Formula & Symmetry & Case & Method & Calculated lowest direct bandgap [eV] \\
\hline
monoclinic KGaCl$_2$Br$_2$ & C2/m & - & HSE06@PBE & 2.814 \\
monoclinic Mo$_4$SeTe$_7$ & Pm & +3% biaxial strain in the (001) plane & GLLB-SC & 0.868 \\